Computed values

HSE06-D3(BJ)//r²SCAN+rVV10 gives the etch step (*Ge)(*Si)SiCl2 + HCl(g) → (*Si)SiCl3 + *GeH (HCl breaking the Si-Ge back bond; once the site has reacted with 1 Cl2) on Si<sub>0.5</sub>Ge<sub>0.5</sub>(100)-(2×1), with one Cl on each dimer atom (1.22 nm² supercell) (remark: r2SCAN+rVV10 missed its lab check on barriers; a lower path may exist; includes the strain of a crowded layer; one random arrangement of the alloy) an energy barrier from the adsorbed state of 1.84 eV, a transition-state energy vs. reactants at infinite separation of 1.65 eV and an overall activation energy, taken as the largest climb from any state to a later one of 1.84 eV.
rev-vdW-DF2//r²SCAN+rVV10 predicts that the reaction hexyne → C6H9* + H* (by C-H scission; hexyne = 3-hexyne) on bare Ru(0001) (1.01 nm² cell) (remark: r2SCAN+rVV10 missed its lab check on barriers) has a reaction barrier from the adsorbed state of 0.35 eV and an E<sub>TS</sub> − E(separated reactants) of -2.86 eV.
HSE06-D3(BJ)//r²SCAN+rVV10 with a CCSD(T) cluster correction predicts that the reaction AsH3(g) → AsH2* + H* (dissociative adsorption) at the two atoms of one dimer (bare Si and bare Si) on otherwise chlorine-terminated Si(001) 2x1 surface (2.36 nm² supercell) (remark: r2SCAN+rVV10 missed its lab check on barriers) has an energy barrier measured from the adsorbed state of 0.72 eV, a saddle-point energy relative to the separated reactants of -0.49 eV and a ΔE‡_rev of 2.20 eV.
optB88-vdW//r²SCAN+rVV10 gives the reaction O-H* + acetone → O-(acetone·H)* on amorphous SiO<sub>2</sub> surface bearing 4.1 OH groups per nm² (surface cell area 1.45 nm²) (remark: r2SCAN+rVV10 missed its lab check on barriers; one patch of a glass that a learned potential made; the slab has a lower form) a reaction barrier from the adsorbed state of 1.49 eV and an E<sub>TS</sub> − E(separated reactants) of 0.20 eV.
HSE06-D3(BJ)//r²SCAN+rVV10 gives the reaction N-H* + SiH2(NEt2)2 → N-SiH2(NEt2)* + HNEt2 (SiH2(NEt2)2 = bis(diethylamino)silane) on amorphous Si<sub>3</sub>N<sub>4</sub> with 4.3×10¹⁴ cm⁻² NH<sub>2</sub> and 4.3×10¹⁴ cm⁻² NH (surface cell area 2.33 nm²) (remark: r2SCAN+rVV10 missed its lab check on barriers; its edge-sharing tetrahedra may be unusually reactive; one patch of a glass that a learned potential made; the slab has a lower form) a reaction barrier from the adsorbed state of 1.34 eV and an E<sub>TS</sub> − E(separated reactants) of 0.33 eV.
r²SCAN+rVV10 gives the etch step (*Ge)(*GeH)2GeF + HCl(g) → (*Ge)(*GeH)GeClF + *GeH2 (HCl breaking the Ge-Ge chain bond) on H-covered Ge(110) with one adatom bound to each topmost Ge (cell area 1.36 nm²) (remark: this method missed its lab check on barriers) an activation energy E<sub>a</sub> with respect to the adsorbed reactant state of 1.91 eV, a relative TS energy (separated reactants = 0) of 1.57 eV and a backward activation energy E<sub>a</sub>,b of 1.30 eV.
r²SCAN+rVV10 predicts that the etch step ClF3(g) → ClF (on 1 N) + 2 F (each on 1 Al) (ClF3 breaking its Cl-F bond) on pristine AlN(10-10) (cell area 0.93 nm²) (remark: not checked against measurements; a spin crossing wasn't calculated; no saddle was found) has an activation energy E<sub>a</sub> referenced to the path's starting point of 0.00 eV.
optB88-vdW//r²SCAN+rVV10 predicts that the reaction CH3O3S* → CH3O2S* + O* at a full inhibitor layer of methanesulfonic acid (bound by MeSO3H → CH3SO3* + ½ H2; 5.4 per nm²) on clean Cu(111) surface (surface cell area 1.48 nm²) (remark: r2SCAN+rVV10 missed its lab check on layers' densities and losses; other bonds change too; the initial surface has a lower form) has an activation energy E<sub>a</sub> of 1.46 eV.